PtAl2 (Fm-3m), S trapped at a vacancy of Pt, S next to 8 Al; DFT (r2SCAN) (remark: not checked against measurements; the lowest interstitial has a host atom off its site, which may take a high barrier to reach; in the undisturbed crystal it would dissolve less, bind to vacancies much more strongly and perhaps move faster); ZPE-uncorrected E$_{bind}$(S_i–vacancy) with attraction taken as positive: 2.45 eV; interstitial S–vacancy binding energy including zero-point energy (positive = attractive): 2.46 eV